Calculated properties

Mg2ZrCo9 in R-3m / r²SCAN / states at the Fermi level: 0.91 per eV per atom
Zr2MoGa in P4/mmm / r²SCAN / states at the Fermi level: 0.52 per eV per atom
tetragonal CaPd2Si2 in P4/nmm / r²SCAN / states at the Fermi level: 0.42 per eV per atom
triclinic Pd4Au7 in P-1 / r²SCAN / states at the Fermi level: 0.29 per eV per atom
orthorhombic Pt5GaAl2 in Pbam / r²SCAN / states at the Fermi level: 0.32 per eV per atom
SrCuZn6 in P4/mmm / r²SCAN / states at the Fermi level: 0.41 per eV per atom
BaPd6Sb4 in P-6m2 / r²SCAN / states at the Fermi level: 0.42 per eV per atom
Ba3Ag4Al4 in I-43m / r²SCAN / states at the Fermi level: 0.99 per eV per atom
hexagonal LuOs3B2 in P6/mmm / r²SCAN / states at the Fermi level: 0.45 per eV per atom
orthorhombic Ba3Mg4In4 in Immm / r²SCAN / states at the Fermi level: 0.50 per eV per atom
half-Heusler ErAuPb / r²SCAN / states at the Fermi level: 0.038 per eV per atom
rhombohedral LiSnS2 in R-3m / r²SCAN / states at the Fermi level: 0.35 per eV per atom
monoclinic Sr2Zn3Ga in Cm / r²SCAN / states at the Fermi level: 0.44 per eV per atom
hexagonal CaPt4In6 in P-6m2 / r²SCAN / states at the Fermi level: 0.41 per eV per atom
rhombohedral Ba8Pt3Cu in R-3m / r2SCAN+rVV10 / states at the Fermi level: 0.69 per eV per atom
monoclinic Sc4RuSb in P2_1/m / r²SCAN / states at the Fermi level: 0.57 per eV per atom
hexagonal La3NiPt2Sn3 in P-62m / r²SCAN / states at the Fermi level: 0.32 per eV per atom
tetragonal La2MgSi2 in P4/mbm / r²SCAN / states at the Fermi level: 0.37 per eV per atom
monoclinic Fe(SO4)2 in C2/m / r2SCAN+U+rVV10 / states at the Fermi level: 0.15 per eV per atom
Sc2Pd2Bi in P4/mbm / r²SCAN / states at the Fermi level: 0.56 per eV per atom
NiCu2Al6 in Immm / r²SCAN / states at the Fermi level: 0.33 per eV per atom
rhombohedral Y8P3NSe4 in R-3m / r²SCAN / states at the Fermi level: 0.31 per eV per atom
orthorhombic ScHfGa2 in Amm2 / r²SCAN / states at the Fermi level: 0.61 per eV per atom
orthorhombic Ba3Zn2In3 in Cmcm / r²SCAN / states at the Fermi level: 0.67 per eV per atom